amorphous gallium-zinc oxide (5:1 Ga:Zn), O atom (bonded to 2 Ga and 1 Zn; 3.46 Å from the defect) at interstitial H (charge -1; as H on metal; nearest metals Ga at 1.6 Å, Ga at 1.7 Å, Ga at 2.8 Å, Ga at 3.0 Å and Ga at 3.1 Å) by HSE06 on r2SCAN geometries (remark: such values missed their lab check; a learned potential made the glass; usually not the lowest form at this charge) => quadrupole coupling C_Q of ¹⁷O 5.98 MHz
amorphous indium gallium zinc oxide with an atomic ratio of In:Ga:Zn = 2:3:1, O atom (bonded to 2 Ga and 1 Zn; 2.48 Å from the defect) at interstitial H (charge -1; as H on metal; nearest metals Ga at 1.7 Å, In at 2.2 Å, Ga at 2.8 Å, Zn at 2.9 Å and In at 3.0 Å) by r2SCAN (remark: such values missed their lab check; a learned potential made the glass; usually not the lowest form at this charge; includes a lasting rearrangement of the glass) => quadrupole coupling C_Q of ¹⁷O 5.05 MHz, field-gradient asymmetry η 0.64
amorphous gallium-zinc oxide (1:5 Ga:Zn), O atom (bonded to 1 Ga and 2 Zn; 3.12 Å from the defect) at an O vacancy (charge +2; the missing O was bonded to 1 Ga and 3 Zn; nearest metals Ga at 2.0 Å, Zn at 2.1 Å, Zn at 2.6 Å, Zn at 2.7 Å and Ga at 3.2 Å) by HSE06 on r2SCAN geometries (remark: such values missed their lab check; a learned potential made the glass; the sign means little, as η is near 1) => quadrupole coupling C_Q of ¹⁷O 2.78 MHz
amorphous indium gallium zinc oxide with an atomic ratio of In:Ga:Zn = 1:3:2, O atom (bonded to 2 Ga and 1 Zn; 3.27 Å from the defect) at interstitial H (charge -1; as a hydroxyl; nearest metals Ga at 2.5 Å, Zn at 2.5 Å, Zn at 2.6 Å, Ga at 2.7 Å and In at 2.9 Å) by r2SCAN (remark: such values missed their lab check; a learned potential made the glass; metals trap two of the electrons, and in HSE06 such forms are almost never as stable as charge +1; includes a lasting rearrangement of the glass; the sign means little, as η is near 1) => quadrupole coupling C_Q of ¹⁷O -2.38 MHz, field-gradient asymmetry η 0.98
amorphous gallium-zinc oxide (2:1 Ga:Zn), O atom (bonded to 3 Ga; 3.95 Å from the defect) at interstitial H (charge -1; as H on metal; nearest metals Ga at 1.7 Å, Zn at 1.8 Å, Ga at 2.2 Å, Zn at 3.0 Å and Ga at 3.1 Å) by LAK on r2SCAN geometries (remark: such values missed their lab check; a learned potential made the glass; usually not the lowest form at this charge) => quadrupole coupling C_Q of ¹⁷O 3.57 MHz
amorphous indium gallium zinc oxide with an atomic ratio of In:Ga:Zn = 1:4:1, O atom (bonded to 1 In, 1 Ga and 1 Zn at 1.81 to 2.12 Å), pristine, quenched model 7 by r2SCAN (remark: such values missed their lab check; a learned potential made the glass) => quadrupole coupling C_Q of ¹⁷O 4.71 MHz, field-gradient asymmetry η 0.25
amorphous indium-gallium oxide (1:5 In:Ga), O atom (bonded to 3 Ga; 2.71 Å from the defect) at interstitial H (charge +1; as a hydroxyl; nearest metals Ga at 2.5 Å, Ga at 2.6 Å, In at 2.8 Å, Ga at 2.8 Å and In at 2.9 Å) by r2SCAN (remark: such values missed their lab check; a learned potential made the glass) => quadrupole coupling C_Q of ¹⁷O 5.59 MHz, field-gradient asymmetry η 0.32
Ga2O3 (amorphous), O atom (of a hydroxyl; neighbours Ga at 1.96 Å (which has 5 O), Ga at 2.05 Å (6 O), Ga at 2.14 Å (5 O); H at 0.992 Å; 0.99 Å from the defect) at interstitial H (charge +1; as a hydroxyl; nearest metals Ga at 2.4 Å, Ga at 2.4 Å, Ga at 2.5 Å, Ga at 2.5 Å and Ga at 2.6 Å) by LAK on r2SCAN geometries (remark: such values missed their lab check; a learned potential made the glass) => quadrupole coupling C_Q of ¹⁷O -4.56 MHz, field-gradient asymmetry η 0.49
amorphous In-Ga-Zn oxide (In:Ga:Zn = 3:2:1), O atom (bonded to 3 In and 1 Ga; 2.88 Å from the defect) at an O vacancy holding two H (charge 0; as two H on metals; the missing O was bonded to 1 In and 2 Ga; nearest metals Ga at 2.1 Å, In at 2.1 Å, Ga at 2.4 Å, Ga at 3.2 Å and In at 3.7 Å) by HSE06 on r2SCAN geometries (remark: such values missed their lab check; a learned potential made the glass) => quadrupole coupling C_Q of ¹⁷O 2.03 MHz
amorphous indium-zinc oxide (1:3 In:Zn), O atom (neighbours Zn at 1.89 Å (which has 4 O), Zn at 1.94 Å (3 O), In at 2.08 Å (5 O); 2.73 Å from the defect) at an O vacancy with one H 3.0 Å away (charge -1; as H on metal; the missing O was bonded to 1 In and 3 Zn; the metals nearest to the vacant site are Zn at 1.4 Å, Zn at 1.5 Å, In at 2.1 Å, Zn at 2.5 Å and Zn at 3.2 Å) by LAK on r2SCAN geometries (remark: such values missed their lab check; a learned potential made the glass; it may ionize in a larger cell; metals trap two of the electrons, and in HSE06 such forms are almost never as stable as charge +1) => quadrupole coupling C_Q of ¹⁷O 4.18 MHz, field-gradient asymmetry η 0.50
amorphous indium gallium zinc oxide with an atomic ratio of In:Ga:Zn = 1:3:6, O atom (bonded to 1 In, 1 Ga and 2 Zn; 2.67 Å from the defect) at an O vacancy (charge 0; the missing O was bonded to 1 In, 1 Ga and 2 Zn; nearest metals In at 1.6 Å, Ga at 1.9 Å, Zn at 2.1 Å, Zn at 2.1 Å and Zn at 3.5 Å) by r2SCAN (remark: such values missed their lab check; a learned potential made the glass) => quadrupole coupling C_Q of ¹⁷O -2.08 MHz, field-gradient asymmetry η 0.17
amorphous indium-gallium oxide (2:1 In:Ga), O atom (bonded to 3 In and 1 Ga; to 2 In and 1 Ga without the defect; 2.42 Å from the defect) at interstitial H (charge -1; as H on metal; nearest metals In at 1.9 Å, In at 1.9 Å, Ga at 2.3 Å, In at 3.2 Å and Ga at 3.3 Å) by r2SCAN (remark: such values missed their lab check; a learned potential made the glass; usually not the lowest form at this charge) => quadrupole coupling C_Q of ¹⁷O -2.60 MHz, field-gradient asymmetry η 0.42
amorphous indium-zinc oxide (2:1 In:Zn), O atom (bonded to 2 In and 2 Zn; to 1 In and 3 Zn without the defect; 3.99 Å from the defect) at interstitial H (charge +1; as a hydroxyl; nearest metals In at 2.6 Å, In at 2.6 Å, In at 2.9 Å, In at 3.4 Å and In at 3.5 Å) by r2SCAN (remark: such values missed their lab check; a learned potential made the glass) => quadrupole coupling C_Q of ¹⁷O 1.98 MHz, field-gradient asymmetry η 0.85
amorphous indium gallium zinc oxide with an atomic ratio of In:Ga:Zn = 2:1:3, O atom (bonded to 2 In and 2 Zn; 3.33 Å from the defect) at an O vacancy holding one H (charge -1; as H on metal; the missing O was bonded to 2 In and 2 Zn; nearest metals Zn at 1.8 Å, Zn at 1.9 Å, In at 2.4 Å, In at 3.1 Å and Zn at 3.5 Å) by LAK on r2SCAN geometries (remark: such values missed their lab check; a learned potential made the glass; the structure isn't a minimum in HSE06; it may ionize in a larger cell; metals trap two of the electrons, and in HSE06 such forms are almost never as stable as charge +1) => quadrupole coupling C_Q of ¹⁷O 3.31 MHz
amorphous InGaZnO4, O atom (bonded to 1 In, 1 Ga and 2 Zn; 2.81 Å from the defect) at an O vacancy with one H 2.7 Å away (charge -1; as H on metal; the missing O was bonded to 1 In and 3 Zn; the metals nearest to the vacant site are In at 1.4 Å, Zn at 2.2 Å, Zn at 2.4 Å, Zn at 3.0 Å and In at 3.2 Å) by LAK on r2SCAN geometries (remark: such values missed their lab check; a learned potential made the glass; metals trap two of the electrons, and in HSE06 such forms are almost never as stable as charge +1; includes a lasting rearrangement of the glass) => quadrupole coupling C_Q of ¹⁷O -3.09 MHz
amorphous gallium-zinc oxide (1:1 Ga:Zn), O atom (bonded to 2 Ga and 1 Zn; 3.59 Å from the defect) at interstitial H (charge +1; as a hydroxyl; nearest metals Ga at 2.4 Å, Ga at 2.5 Å, Ga at 2.6 Å, Zn at 2.9 Å and Zn at 3.1 Å) by HSE06 on r2SCAN geometries (remark: such values missed their lab check; a learned potential made the glass; includes a lasting rearrangement of the glass) => quadrupole coupling C_Q of ¹⁷O 5.27 MHz
amorphous indium-gallium oxide (1:1 In:Ga), O atom (bonded to 1 In and 2 Ga; 2.62 Å from the defect) at interstitial H (charge +1; as a hydroxyl; nearest metals Ga at 2.4 Å, Ga at 2.5 Å, Ga at 2.5 Å, Ga at 2.6 Å and In at 3.2 Å) by HSE06 on r2SCAN geometries (remark: such values missed their lab check; a learned potential made the glass) => quadrupole coupling C_Q of ¹⁷O 5.00 MHz
amorphous indium-gallium oxide (3:1 In:Ga), O atom (bonded to 4 In; 2.98 Å from the defect) at interstitial H (charge -1; as a hydroxyl; nearest metals In at 2.5 Å, Ga at 2.7 Å, In at 2.8 Å, In at 2.8 Å and In at 3.1 Å) by HSE06 on r2SCAN geometries (remark: such values missed their lab check; a learned potential made the glass; metals trap two of the electrons, and in HSE06 such forms are almost never as stable as charge +1) => quadrupole coupling C_Q of ¹⁷O 2.72 MHz
amorphous In-Ga oxide (In:Ga = 1:2), O atom (bonded to 3 In at 2.10 to 2.16 Å), defect-free, quenched sample 5 by HSE06 on r2SCAN geometries (remark: such values missed their lab check; a learned potential made the glass) => quadrupole coupling C_Q of ¹⁷O 5.57 MHz
amorphous indium-zinc oxide (1:2 In:Zn), O atom (bonded to 2 In and 2 Zn; 2.77 Å from the defect) at interstitial H (charge +1; as a hydroxyl; nearest metals Zn at 2.4 Å, Zn at 2.5 Å, Zn at 2.5 Å, In at 2.6 Å and Zn at 2.6 Å) by r2SCAN (remark: such values missed their lab check; a learned potential made the glass) => quadrupole coupling C_Q of ¹⁷O 2.49 MHz, field-gradient asymmetry η 0.66
In2O3 (amorphous), O atom (bonded to 4 In; 2.91 Å from the defect) at interstitial H (charge -1; as H on metal; nearest metals In at 1.7 Å, In at 3.1 Å, In at 3.1 Å, In at 3.2 Å and In at 3.5 Å) by r2SCAN (remark: such values missed their lab check; a learned potential made the glass; usually not the lowest form at this charge; includes a lasting rearrangement of the glass; the sign means little, as η is near 1) => quadrupole coupling C_Q of ¹⁷O -2.03 MHz, field-gradient asymmetry η 0.95
amorphous indium gallium zinc oxide with an atomic ratio of In:Ga:Zn = 4:1:1, O atom (bonded to 3 In and 1 Zn at 2.02 to 2.18 Å), pristine, quenched model 5 by r2SCAN (remark: such values missed their lab check; a learned potential made the glass) => quadrupole coupling C_Q of ¹⁷O -2.63 MHz, field-gradient asymmetry η 0.53
amorphous indium gallium zinc oxide with an atomic ratio of In:Ga:Zn = 1:1:4, O atom (bonded to 2 In and 2 Zn; 3.70 Å from the defect) at interstitial H (charge +1; as a hydroxyl; nearest metals Zn at 2.4 Å, Zn at 2.5 Å, Zn at 2.5 Å, Zn at 2.7 Å and In at 3.2 Å) by LAK on r2SCAN geometries (remark: such values missed their lab check; a learned potential made the glass) => quadrupole coupling C_Q of ¹⁷O -2.54 MHz
amorphous In-Ga-Zn oxide (In:Ga:Zn = 5:1:6), O atom (bonded to 3 In; to 3 In and 1 Zn without the defect; 2.77 Å from the defect) at an O vacancy holding one H (charge +1; as H on metal; the missing O was bonded to 3 In and 1 Zn; nearest metals Zn at 2.0 Å, In at 2.3 Å, In at 2.4 Å, In at 2.8 Å and In at 2.8 Å) by HSE06 on r2SCAN geometries (remark: such values missed their lab check; a learned potential made the glass) => quadrupole coupling C_Q of ¹⁷O 4.76 MHz
amorphous Ga-Zn oxide (Ga:Zn = 1:2), O atom (bonded to 1 Ga and 3 Zn; 2.87 Å from the defect) at an O vacancy holding one H (charge +1; as H on metal; the missing O was bonded to 1 Ga and 2 Zn; nearest metals Ga at 1.7 Å, Zn at 2.0 Å, Zn at 2.1 Å, Ga at 3.0 Å and Zn at 3.4 Å) by HSE06 on r2SCAN geometries (remark: such values missed their lab check; a learned potential made the glass) => quadrupole coupling C_Q of ¹⁷O -2.71 MHz
amorphous indium gallium zinc oxide with an atomic ratio of In:Ga:Zn = 3:1:1, O atom (bonded to 2 In, 1 Ga and 1 Zn; 3.09 Å from the defect) at interstitial H (charge -1; as a hydroxyl; nearest metals Zn at 2.6 Å, In at 2.9 Å, In at 2.9 Å, Ga at 3.0 Å and In at 3.1 Å) by HSE06 on r2SCAN geometries (remark: such values missed their lab check; a learned potential made the glass; it may ionize in a larger cell; metals trap two of the electrons, and in HSE06 such forms are almost never as stable as charge +1) => quadrupole coupling C_Q of ¹⁷O 3.08 MHz
amorphous indium gallium zinc oxide with an atomic ratio of In:Ga:Zn = 1:2:1, O atom (bonded to 2 In and 2 Ga at 1.94 to 2.11 Å), pristine, quenched model 8 by r2SCAN (remark: such values missed their lab check; a learned potential made the glass) => quadrupole coupling C_Q of ¹⁷O -1.30 MHz, field-gradient asymmetry η 0.62
amorphous indium gallium zinc oxide with an atomic ratio of In:Ga:Zn = 10:1:1, O atom (bonded to 2 In and 1 Ga; 3.55 Å from the defect) at an O vacancy holding one H (charge +1; as H on metal; the missing O was bonded to 1 In, 1 Ga and 1 Zn; nearest metals Ga at 1.8 Å, Zn at 2.0 Å, In at 2.2 Å, In at 3.3 Å and In at 3.7 Å) by r2SCAN (remark: such values missed their lab check; a learned potential made the glass; the structure isn't a minimum in HSE06; the sign means little, as η is near 1) => quadrupole coupling C_Q of ¹⁷O 3.75 MHz, field-gradient asymmetry η 0.93